Calculated properties

We ran PET-OMat-S (machine-learned potential) on Li2CuSb (F-43m) (+1% uniaxial strain along [111]) and found that its energy relative to the unstrained cell is 0.573 meV/atom and its uniaxial stress, positive in tension is 1.128 GPa.